Mg₄Co (I4/m, No. 87), Mg-site Li (Li_{Mg}), 1 out of 20 by r2SCAN meta-GGA => substitution energy 0.29 eV
LiInF₃, film with its surfaces parallel to the (001) planes, ≈13-Å-thick layer with the outermost In substituted by Tl, indices in the ordered crystal's lattice basis by r2SCAN meta-GGA => calculated band gap 0.00 eV
KOsOBr₄ (C2/m, No. 12), ultrathin sheet, number of layers: 1 by DFT-LDA (remark: doubtful) => net moment 0.00 μB/atom
Au₅Ag₄ (I4/mmm, No. 139), (100)-oriented surface, t_film = 4.3 Å by r2SCAN meta-GGA (remark: doubtful) => density of states within about 0.2 eV of the Fermi level 0.223 states/eV per atom
Mg4SnGeO8 (F-43m) by PBEsol+D3(BJ) => mean electron mass 0.29 m_e
Sr2Na4Se3S (Cm) by SevenNet-0 (machine-learned potential) => transverse speed of sound in a polycrystal 2.299 km/s, elastic Debye temperature 252.1 K
CaNiGa₂ (Cmcm, No. 63), (001)-oriented surface, t_film = 17.2 Å by optPBE-vdW => work function 4.20 eV
In₄Ga₂N₃As₃ (P3m1, No. 156), In-site Cd (Cd_{In}) (site 4 of 4), 1 out of 16 by vdW-DF3-opt2 => density of states within about 0.4 eV of the Fermi level 0.154 states/eV per atom
MgZnSe₂ (Pmn2₁, No. 31) by DFT (PBEsol) => energy of formation -0.93 eV/atom
MgPd5Ga (P4/mmm), neutral Mg-on-Pd antisite (12-fold site), 28-atom cell, from the pure elements by rev-vdW-DF2 (remark: doubtful: it includes the strain energy of another functional's geometry) => defect formation energy -1.04 eV
GaBNP (Pmc2₁, No. 26), B-site Al (Al_{B}), 1 out of 8 by PET-OMat-S (machine-learned potential) => substitution energy -0.66 eV
ZrPd₄Zn₅ (P4/mmm, No. 123), (110)-oriented surface, t_film = 6.5 Å by BEEF-vdW (remark: doubtful: it includes the strain energy of another functional's geometry) => surface energy 1.18 J/m2